When the reaction Si4H10(g) → Si2H5* + Si2H5* (dissociative adsorption; the two halves go to facing atoms of two dimer rows) at whichever two nearby dimer atoms give the lowest path (bare Ge and bare Ge) on clean Ge(001)-(2×1) (periodic surface cell, 2.56 nm²) is calculated with RPBE//r2SCAN+rVV10 (remark: r2SCAN+rVV10 missed its lab check on barriers; a lower path may exist), the activation energy from the adsorbed state is 0.88 eV, the ΔE‡ measured from the infinitely separated reactants is 1.49 eV, the reverse reaction barrier is 1.90 eV and the energetic span of the reaction path (largest rise from any state to a later one) is 1.49 eV.
We ran r2SCAN+rVV10 on the etch step (*O)3SiF + HF(g) + H2O(g) → (*O)2SiF2 + *OH + H2O(g) (HF breaking the Si-O back bond, with H2O as the proton's relay; biaxially strained by -4%) on α-cristobalite SiO2(101) with 4.9 single silanols per nm² (1.50 nm² cell) (remark: this method missed its lab check on barriers) and found that its activation energy from the adsorbed state is 1.32 eV, its transition-state energy minus the sum of the isolated reactant energies is 0.01 eV and its reverse barrier from the adsorbed products is 0.27 eV.
When the reaction O-H* + WF6 → O-WF5* + HF (first ligand exchange) on β-Si<sub>3</sub>N<sub>4</sub>(0001) terminated with 6.0 OH and 6.0 NH groups per nm² (slab area 1.50 nm² per cell) is calculated with HSE06-D3(BJ)//r2SCAN+rVV10 with a ωB97M-V cluster correction (remark: r2SCAN+rVV10 missed its lab check on barriers; a lower path may exist; other bonds change too), the activation energy from the adsorbed state is 1.26 eV and the overall energy barrier including desorption (largest rise from any state to a subsequent one) is 1.26 eV.